Computed values

formula & space group & case & functional & result \\
\hline
tetragonal MnV₂O₄ & I4₁/a & start: HSE06 & spin-polarised G0W0 from HSE06 & margin from the conduction edge up to the lowest empty d level by G0W0 from HSE06 0.00 eV \\
Ni₈VS₈ & Fm3̄m & double counting: fixed, kelvin: 600 & PBEsol+DMFT at 600 K with a fixed double counting, paramagnetic & paramagnet's gap by DMFT 0.0 eV; mass enhancement by DMFT 1.4; electronic heat capacity coefficient γ by DMFT, per formula unit 15.0 mJ/(mol K²); paramagnet's largest lasting local moment along one axis by DMFT 0.6 μB; largest instantaneous local moment along one axis by DMFT 2.04 μB \\
NaPd₃H₆ & Cmmm & - & r2SCAN & volume 8.8 Å³ per atom \\
Ac3AgSnS7 & P63 & - & HSE06 & formation energy -1.73 eV per atom \\
NiBe₂Si & I4/mmm & - & r2SCAN & density 4.46 g/cm³; cohesive energy 4.29 eV/atom; states at Fermi level 0.238 per eV per atom \\
CuSe₂Cl₆ & P1̄ & - & r2SCAN+rVV10 & density 3.12 g/cm³; energy above competing phases 57 meV/atom; cohesive energy 2.44 eV/atom \\
SrUF₆ & P4₂/m & - & r2SCAN+rVV10 & volume 15.1 Å³ per atom \\
CsCl₂ & I4/mmm & - & HSE06 & calculated band gap 3.39 eV \\
Ca₂Rh₂Ge & Fdd2 & - & r2SCAN & volume 20.9 Å³ per atom \\
Ca2CrRuO6 & R-3 & double counting: following, kelvin: 600 & PBEsol+DMFT at 600 K, paramagnetic & paramagnet's gap by DMFT 1.3 eV; paramagnet's largest lasting local moment along one axis by DMFT 2.8 μB; largest instantaneous local moment along one axis by DMFT 3.03 μB \\
Cs₃(NO₂)₂(N₃) & Imm2 & - & HSE06 & calculated band gap 4.41 eV \\
TlPtF3 & Pm-3m & - & HSE06 & calculated least direct gap 2.82 eV \\
YbMnSi & Pnma & - & r2SCAN & largest atomic moment 3.73 μB; magnetisation 0.00 T; size of the spin polarisation at Fermi level 0.0 %; lead of parallel spins over the best other order -170 meV per magnetic atom \\
PbSnBr₄ & Pmn2₁ & - & optB86b-vdW & volume 30.2 Å³ per atom \\
Cu₂FeGeTe₄ & I4̄2m & - & r2SCAN & density 5.89 g/cm³; energy above competing phases 26 meV/atom; cohesive energy 3.28 eV/atom; states at Fermi level 0.03 per eV per atom \\
Li₄CoFe₃O₈ & Pm & - & r2SCAN+U & density 3.64 g/cm³; energy above competing phases 50 meV/atom \\